Calculated properties

* rhombohedral Cr2N5Ti2Zr (No. 160), +3% axial strain in the [0001] direction: PBE lattice constant a 3.038 Å, lattice constant c 37.22 Å, density 6.046 g/cm³, mean distance to the nearest neighbour 2.123 Å, shortest distance from Cr to its first shell of neighbours 2.089 Å, longest distance from Cr to its first shell of neighbours 2.119 Å
* orthorhombic AlB3N4 (No. 44), 3 GPa: PBE+D3(BJ) electron effective mass 0.52 electron masses